First-principles data

| compound | symmetry | case | functional | VBM depth below vacuum [eV] |
|---|---|---|---|---|
| LuH2Br | R-3m | sheet, 2 layers | HSE06+D3 | 5.21 |
| NaH | Fm3̄m, no. 225 | (001) slab, slab thickness = 14.3 Å | DFT (r2SCAN) | 4.43 |
| YAsO | Imm2, no. 44 | (100) slab, slab thickness = 3.9 Å | hybrid DFT (HSE06) | 4.44 |
| RhTeBr | C2/m | sheet, 3 layers | HISS+SOC | 6.19 |